We ran r2SCAN+rVV10//rev-vdW-DF2 on CH* → C* + H* on Ru(10-15) (remark: not checked against measurements) and found that its ΔEr (each adsorbed species calculated separately) is -0.07 eV.